First-principles data

Q: What does TASK on r2SCAN+rVV10 geometries give for a hexagonal wurtzite AlN(0001) slab between the Ti-terminated (111) surfaces of two TiN electrodes shorted together (8 cation planes thick, rock-salt TiN strained to fit the film, abrupt single-domain model, with 1/3 N added for each outermost cation at its top interface, polarized toward the top interface) (remark: not checked against measurements; sensitive to spin in the reference capacitor)?
A: The top-interface n-type SBH change from its stoichiometric value is 0.48 eV.

Q: What does HSE06 ΔSCF on r2SCAN geometries give for a hydroxyl's O at interstitial H (charge -1; with two electrons trapped on metals) in a-InZnO (In:Zn = 2:1) (remark: a learned potential made the glass; without the cell's charged background, about 0.2 eV higher per unit of positive charge; most sites may ionize in a larger cell; some sites aren't minima in HSE06; most sites include a lasting rearrangement of the glass; most sites are probably less stable than at charge +1)?
A: The mean shift in O 1s core-electron binding energy (ΔCEBE) across 33 sites, measured from the oxygen average in the defect-free film is 1.10 eV, the Eb(O 1s, lowest of 33 sites) − Eb(O 1s, defect-free film mean) is 0.42 eV, the O 1s binding energy minus its mean over O atoms in the defect-free film, highest of 33 sites is 1.83 eV, the average O 1s chemical shift for oxygen bonded to 2 In (6 sites, relative to the mean oxygen binding energy in the defect-free film) is 0.98 eV, the O 1s core-level binding energy shift relative to the O average in the defect-free film, averaged over the 7 sites bonded to 2 In and 1 Zn is 1.32 eV and the average O 1s chemical shift for oxygen bonded to 3 In (6 sites, relative to the mean oxygen binding energy in the defect-free film) is 1.04 eV.